Simulation summary

* the reaction BCl* + H* → HCl* + B* on Mo(110): harmonic transition-state theory on rev-vdW-DF2 (remark: this method missed its lab check on barriers; probably too high; only an estimate, as no saddle converged) log10 of the forward rate constant in site⁻¹ s⁻¹ at 200 °C and unit coverages -7.0, log10 of the forward rate constant in site⁻¹ s⁻¹ at 300 °C and unit coverages -3.2, log10 of the forward rate constant in site⁻¹ s⁻¹ at 400 °C and unit coverages -0.5, log10(k_rev/s⁻¹) at 300 °C, per site at unit coverages 11.7
* cubic RhAl in Pm-3m, Cl randomly substituted for Rh, 6.1 per 100 lattice sites, or 12% of the Rh sites, atoms at rest, averaged over directions: r2SCAN + Kubo-Greenwood on PBEsol geometries (remark: not checked against measurements; many defects may have changed form on relaxing) electrical resistivity in the T → 0 limit 187 micro-ohm cm, residual electrical resistivity normalized by defect concentration 30 μΩ cm per % of sites